Calculated properties

Crystal, Space group, Case, Theory, Remark, Result
GaP, F-43m, "Si on Ga's site at the antiphase boundary on (110), after sliding sideways from the ideal structure, charge +1, relative to its site in the bulk", r2SCAN (VASP), not checked against measurements; the reference site may not be converged, "relative energy of the site adjacent to 3 P and 1 Ga atoms at a distance of 0.9 Å from the middle of the fault -0.136 eV; E_seg (2.9 Å from the fault midplane, coordinated by 4 P) 0.118 eV; E_seg (4.9 Å from the fault midplane, coordinated by 4 P) -0.035 eV; E_seg (6.8 Å from the fault midplane, coordinated by 4 P) 0.056 eV"
silver, Fm3̄m, "Zn substituting for Ag at an intrinsic stacking fault (ISF) on (111), referenced to the corresponding site in the bulk crystal", RPBE on rescaled r2SCAN geometries (VASP), not checked against measurements, "E_seg (hexagonal stacking, 1.2 Å from the fault midplane) -0.005 eV; E_seg (cubic stacking, 3.6 Å from the fault midplane) 0.002 eV"
ruthenium, Fm3̄m, "Ru vacancy at an intrinsic stacking fault on the (111) plane, referenced to the corresponding site in the bulk crystal", r2SCAN (VASP), not checked against measurements, "E_seg (hexagonal stacking, 1.1 Å from the fault midplane) 0.037 eV; E_seg (cubic stacking, 3.2 Å from the fault midplane) -0.048 eV; E_seg (cubic stacking, 5.4 Å from the fault midplane) -0.088 eV; E_seg (cubic stacking, 9.8 Å from the fault midplane) -0.006 eV"
indium phosphide, F4̄3m, "tin on an indium site at a coherent twin boundary (CTB) on (111), rotational twin, +1 charge state, energy zero at its bulk site on the lower-energy side of the polar interface", r2SCAN (VASP), not checked against measurements; uncertain by about 0.005 eV from the potential step across the fault, site energy at 1.3 Å from the fault center toward the anion face (hexagonal stacking) 0.016 eV; segregation energy in a cubic-stacked layer 2.1 Å from the fault centre towards the cation face -0.001 eV; site energy at 4.7 Å from the fault center toward the anion face (cubic stacking) 0.016 eV; segregation energy in a cubic-stacked layer 5.6 Å from the fault centre towards the cation face -0.001 eV